Simulation summary

With transition-state theory on HSE06-D3(BJ)//r²SCAN+rVV10, we obtain for the etch step (*O)SiF3 + HF(g) + MeOH(g) → *OH + CH3OH(g) + SiF4(g) (HF breaking the last Si-O back bond, with MeOH as the proton's relay; once the site has reacted with 1 HF) on α-quartz SiO₂(0001) with a geminal silanol density of 9.7 nm⁻² (in-plane cell area of 1.44 nm²) (remark: r2SCAN+rVV10 missed its lab check on barriers) a log10 of the rate constant of crossing the barrier in s⁻¹ (from the adsorbed state, 25 °C) of -11.8, a log10 of the rate constant of crossing the barrier in s⁻¹ (from the adsorbed state, 250 °C) of -2.6 and a log10 of the rate constant of crossing the barrier in s⁻¹ (from the adsorbed state, 600 °C) of 2.3.